Simulation summary

[HSE06 on r²SCAN geometries] non-crystalline In–Ga–Zn oxide with [In]:[Ga]:[Zn] = 4:1:1, O atom (bonded to 3 In and 1 Ga; 3.07 Å from the defect) at an O vacancy (charge +2; the missing O was bonded to 2 In, 1 Ga and 1 Zn; nearest metals Ga at 2.3 Å, In at 2.3 Å, In at 2.5 Å, Zn at 2.7 Å and In at 3.6 Å) (remark: such values missed their lab check; a learned potential made the glass; includes a lasting rearrangement of the glass): ¹⁷O quadrupolar coupling constant C_Q = 4.42 MHz
[r²SCAN+rVV10] fully strained (unrelaxed in-plane) epitaxial Ag layer on Ti(0001): biaxial misfit strain relative to the film's own fcc (111) plane (tensile positive) = 1.6 %
[r²SCAN with HSE06 band edges] Si2CN4 [Aea2], interstitial B (remark: a lower state may be missing; an unsure finite-size correction; the carriers may be the host's own; a charge may not be stable; the host's gap may be too narrow): triple acceptor level (-2/-3) above E_v = 4.94 eV, triple acceptor level (-2/-3) below E_c = 0.83 eV
[PBE0-D3(BJ)//ωB97X-D3(BJ)] the gas-phase dissociative electron attachment e⁻ + Al(iPr)2 → Al(iPr) + iPr⁻ (remark: not checked against measurements): thermochemical threshold at 0 K = 1.91 eV
[PBEsol (partly with r²SCAN force constants) + T-matrix and Boltzmann transport] InN, V_In, charge -3, no free-carrier scattering, 1e20 defects/cm³ (remark: the same calculation in r2SCAN missed its lab check on dopants that give free carriers; the defect's scattering is probably a little low; the host's gap nearly or wholly closes in this functional; a lower structure may have been missed; this charge state may not be the stable one): mean defect scattering rate of 0.5 THz phonons = 0.16 ns⁻¹, mean defect scattering rate of 1 THz phonons = 2.6 ns⁻¹, mean defect scattering rate of 1.5 THz phonons = 15 ns⁻¹, mean defect scattering rate of 2 THz phonons = 63 ns⁻¹, mean defect scattering rate of 3 THz phonons = 98 ns⁻¹, mean defect scattering rate of 4 THz phonons = 110 ns⁻¹
[LAK on r²SCAN geometries] non-crystalline In–Ga–Zn oxide with [In]:[Ga]:[Zn] = 3:1:2, O atom (bonded to 2 In, 1 Ga and 1 Zn; 3.97 Å from the defect) at an O vacancy (charge +2; the missing O was bonded to 4 In; nearest metals In at 2.0 Å, In at 2.3 Å, In at 2.4 Å, In at 2.4 Å and Ga at 3.3 Å) (remark: such values missed their lab check; a learned potential made the glass; includes a lasting rearrangement of the glass): ¹⁷O quadrupolar coupling constant C_Q = 3.20 MHz
[HSE06] monoclinic HfO2 [P21/c], Na_Hf defect, charge -2, spin 1/2, about C1 symmetry, nucleus: Na with 7 O at 2.20 to 2.45 Å, part of the defect, 2.36 Å from the atom with the most spin (remark: this charge is never the stable one; the isotropic part lacks core polarization): principal ²³Na hyperfine coupling constant (smallest in magnitude) = 0.43 MHz, ²³Na A-tensor eigenvalue with the second-largest absolute value = 0.48 MHz, principal ²³Na hyperfine coupling constant (largest in magnitude) = 10.7 MHz
[ωB97X-D3(BJ)] gas-phase reaction Al(CH3)3 + cyclo[OSiH2OSiH2] → Al(OSiH2OSiH2CH3)(CH3)2, second reactant: a molecular model of a siloxane ring of two Si; surface modeled: silica (remark: the new group bends back onto the metal, which a surface may not allow): partial charge on the product's aluminum atom (Hirshfeld scheme) = 0.55 e, Hirshfeld partial charge on Si at the reaction center of the product = 0.46 e
[r²SCAN+rVV10] single Al atom on unsupported pristine single-layer graphene at 2% equibiaxial tensile strain, where it lands: Bader charge of Al = 0.84 e, closest Al–C distance = 2.54 Å
[PBE0-D3(BJ)//ωB97X-D3(BJ)] gas-phase dissociative ionization e⁻ + SiMe(NC4H8) → SiMe⁺ + NC4H8 + 2 e⁻, ligand: pyrrolidino (remark: not checked against measurements): thermochemical threshold at 0 K = 10.92 eV
[LAK on r²SCAN geometries] non-crystalline In–Ga–Zn oxide with [In]:[Ga]:[Zn] = 4:2:3, Ga atom (bonded to 4 O; 3.71 Å from the defect) at an O vacancy (charge 0; the missing O was bonded to 1 In, 1 Ga and 2 Zn; nearest metals Ga at 1.7 Å, Zn at 1.9 Å, Zn at 2.0 Å, In at 2.9 Å and Ga at 3.2 Å) (remark: such values missed their lab check; a learned potential made the glass): ⁷¹Ga C_Q = -8.3 MHz
[r²SCAN+rVV10] wurtzite Al0.67Sc0.33N(0001) film sandwiched between Al-terminated RuAl(001) electrodes under short-circuit conditions, 8 cation planes thick, ordered alloy with zigzag chains of the rarer cation, CsCl-type RuAl strained to fit the film, abrupt single-domain model, planes counted from the interface that the polarization points away from (remark: not checked against measurements; the electrode is strained by up to 5.5%): plane-resolved DOS at E = E_F in cation plane no. 7 = 0.018 per eV per cation, plane-resolved DOS at E = E_F in cation plane no. 8 = 0.090 per eV per cation
[r²SCAN] non-crystalline In–Ga–Zn oxide with [In]:[Ga]:[Zn] = 2:1:2, O atom (bonded to 2 In and 1 Ga; to 3 In and 1 Ga without the defect; 3.55 Å from the defect) at interstitial H (charge +1; as a hydroxyl; nearest metals Ga at 2.3 Å, Zn at 2.5 Å, In at 2.5 Å, Ga at 2.6 Å and Zn at 2.9 Å) (remark: such values missed their lab check; a learned potential made the glass): ¹⁷O quadrupolar coupling constant C_Q = -4.51 MHz, EFG tensor asymmetry = 0.54
[PBEsol] AlN (wurtzite), Zn content 8.33% and Ti content 8.33% of cation sites, (0001) film at 0% biaxial strain, one quasi-random Al40Zn4Ti4N48 cell, single domain (remark: the same calculation in r2SCAN+rVV10 missed its lab check): effective piezoelectric coefficient d33,f of a clamped film along the film normal = 6.02 pm/V
[r²SCAN-D4//ωB97X-D3(BJ)] post-reaction complex for the gas-phase ligand metathesis SiH2Cl2 + AlH3 → SiH3Cl + AlH2Cl, singlet (remark: not checked against measurements): H(298 K) − ΣH(free reactants, 298 K) = -108.2 kJ/mol
[PBEsol on r²SCAN geometries] AlTi2N [P63/mmc], W_Al defect (remark: not checked against measurements): W impurity formation energy, referenced to bulk W and bulk Al = 1.70 eV